Computed values

Calculations on La substituting for Sr in Sr2Cu4GeAs3 (space group C222) (1 in 6) with MACE-MPA-0 (machine-learned potential) yield a substitution energy of -0.78 eV.
Calculations on Sb incorporated on the Cr sublattice (Sb(Cr)) in WCrMn4 (space group F-43m) (1/4 substitution) with SOGGA11 yield a substitution energy of 0.73 eV.